crystal & space group & case & functional & remark & defect formation energy [eV] \\
\hline
NbSrO$_{3}$ & R$\bar{3}$c & neutral oxygen vacancy, 40-atom cell, from the pure elements & MS-B86bl & doubtful: it includes the strain energy of another functional's geometry & 5.77 \\